r²SCAN run on Pd2SnGe [#11] finished: mean net atomic charge of Pd from Bader analysis = -0.48 e, mean net atomic charge of Sn from Bader analysis = 0.59 e, mean net atomic charge of Ge from Bader analysis = 0.37 e